| crystal | space group | theory | calculated E_gap [eV] |
|---|---|---|---|
| Sn2MgF6 | Fm-3m, cubic | HSE06 hybrid DFT | 4.13 |
| Ga2InSe3 | Cmcm, orthorhombic | HSE06 hybrid DFT | 1.54 |
| layered antiperovskite Na4OI2 | - | HSE06 hybrid DFT | 3.64 |
| InNaK2P2 | Ibam, orthorhombic | HSE06 hybrid DFT | 1.89 |
| CuSi2P3 | Cc, monoclinic | HSE06 hybrid DFT | 0.99 |
| SbAsO2F2 | P-1, triclinic | r²SCAN+D4 | 4.10 |
| Mo2HfO8 | P213, cubic | r2SCAN meta-GGA | 3.96 |
| Na2GeTeO6 | R3 | HSE06 hybrid DFT | 5.04 |
| SnHfTe4 | Cmc21, orthorhombic | HSE06+D3 | 0.44 |
| TcSi | Pm-3m | GGA-PBE | 0.00 |
| VZnSrN3 | Cc, monoclinic | BEEF-vdW | 1.88 |
| ThRu2Ge2 | I4/mmm | r2SCAN meta-GGA | 0.00 |
| HgK4P2 | R-3m, rhombohedral | HSE06 hybrid DFT | 1.69 |
| TiNaKO3 | C2/c, monoclinic | HSE06 hybrid DFT | 5.47 |
| Cs2SrPbF6 | I4/m | HSE06 hybrid DFT | 6.23 |
| Tl3(SeO3)(OH) | R3m | r2SCAN meta-GGA | 2.07 |